Calculated properties

HSE predicts that the (010) face of WRh₅ (Amm2) (d_slab = 8.2 Å) has an electronic DOS in a window of about ±0.2 eV centered on the Fermi energy of 0.780 states/eV per atom.

r²SCAN predicts that the (001) face of Ti₃V (Cmcm) (d_slab = 8.5 Å) has an electronic DOS in a window of about ±0.2 eV centered on the Fermi energy of 1.442 states/eV per atom.

GGA-PBEsol gives the (001) face of B20 CrGe (P2₁3) (d_slab = 7.1 Å) (remark: doubtful) an electronic DOS in a window of about ±0.2 eV centered on the Fermi energy of 0.822 states/eV per atom and a highest spin moment of any atom of 1.524 μB.

HSE gives the (010) face of Cu₃BiSe₄ (Pmn2₁) (d_slab = 13.7 Å) an electronic DOS in a window of about ±0.2 eV centered on the Fermi energy of 0.553 states/eV per atom.

r²SCAN gives a (001) film of LaSn (about 13 Å thick) an electronic DOS in a window of about ±0.2 eV centered on the Fermi energy of 0.712 states/eV per atom.

GGA-PBEsol predicts that the (101̄1) face of Mn₂Fe₂Co (R3̄m) (d_slab = 6.3 Å) (remark: doubtful) has an electronic DOS in a window of about ±0.2 eV centered on the Fermi energy of 1.394 states/eV per atom, a near-E_F spin polarization of -4.81 % and a highest spin moment of any atom of 2.595 μB.

r²SCAN predicts that the (110) face of VNi₂Al₃ (P4/mmm) (d_slab = 7.8 Å) has an electronic DOS in a window of about ±0.2 eV centered on the Fermi energy of 0.615 states/eV per atom.

DFT-LDA gives the (101) face of Ba₂Rh (P4₂/mnm) (d_slab = 7.7 Å) an electronic DOS in a window of about ±0.2 eV centered on the Fermi energy of 0.947 states/eV per atom.

r2SCAN+D3(BJ)-ATM+SOC predicts that Sc5GeTe4 (I4/m) has an electronic DOS in a window of about ±0.2 eV centered on the Fermi energy of 0.607 states/eV per atom.

mTASK predicts that the (112̄0) face of δ-Al₃Ni₂ (d_slab = 8.0 Å) (remark: doubtful) has an electronic DOS in a window of about ±0.2 eV centered on the Fermi energy of 0.388 states/eV per atom.

v2-sregTM gives the (100) face of NiAg₂Al₄ (I4mm) (d_slab = 7.1 Å) (remark: doubtful: the cells may differ in a second way, such as a distortion that only some of them made, so their differences needn't come from the stated change) an electronic DOS in a window of about ±0.2 eV centered on the Fermi energy of 0.367 states/eV per atom.

HSE predicts that the (101) face of PtAu₄ (I4/m) (d_slab = 6.9 Å) has an electronic DOS in a window of about ±0.2 eV centered on the Fermi energy of 0.251 states/eV per atom.

r2SCAN+SOC gives the (112̄0) face of VMoC (P3m1) (d_slab = 5.9 Å) an electronic DOS in a window of about ±0.2 eV centered on the Fermi energy of 0.842 states/eV per atom.

HSE predicts that the (101) face of InBi (P4/nmm) (d_slab = 10.4 Å) (remark: doubtful) has an electronic DOS in a window of about ±0.2 eV centered on the Fermi energy of 0.196 states/eV per atom.

r2SCAN+SOC predicts that the (11-20) surface of Sc2AsSe (R-3m) (7.6 Å film) has an electronic DOS in a window of about ±0.2 eV centered on the Fermi energy of 0.605 states/eV per atom.

TASK gives the (110) surface of Nb3CN2 (P21) (8.8 Å film) an electronic DOS in a window of about ±0.2 eV centered on the Fermi energy of 0.383 states/eV per atom.

HSE gives the (100) face of Ag₄Al₅ (P1̄) (d_slab = 4.0 Å) an electronic DOS in a window of about ±0.2 eV centered on the Fermi energy of 0.395 states/eV per atom.

DFT-LDA predicts that the (10-10) surface of CaMgAl (P-62m) (20.3 Å film) (remark: doubtful) has an electronic DOS in a window of about ±0.2 eV centered on the Fermi energy of 0.645 states/eV per atom.

HSE gives the (110) surface of MnCo4Ga5 (P4/mmm) (5.9 Å film) an electronic DOS in a window of about ±0.2 eV centered on the Fermi energy of 0.199 states/eV per atom and a highest spin moment of any atom of 4.089 μB.

optPBE-vdW predicts that a (110)-oriented film of Y₃Au₂Zn (~13 Å thick, outermost Au replaced by Ag) has an electronic DOS in a window of about ±0.2 eV centered on the Fermi energy of 0.849 states/eV per atom.

GGA-PBEsol predicts that a (101̄0)-oriented film of Zr₂CoGa₃ (around 9 Å in thickness, indices relative to the ordered structure's axes) has an electronic DOS in a window of about ±0.2 eV centered on the Fermi energy of 0.904 states/eV per atom.

HSE gives the (110) face of Sc₃Ru₂Al (P4/mmm) (d_slab = 6.9 Å) an electronic DOS in a window of about ±0.2 eV centered on the Fermi energy of 0.543 states/eV per atom.

HSE predicts that the (100) surface of YNbSn (P4/nmm) (4.2 Å film) (remark: doubtful) has an electronic DOS in a window of about ±0.2 eV centered on the Fermi energy of 0.966 states/eV per atom.

r2SCAN+D3(BJ) gives the (100) face of YB (Cmcm) (d_slab = 3.5 Å) (remark: doubtful) an electronic DOS in a window of about ±0.2 eV centered on the Fermi energy of 0.478 states/eV per atom.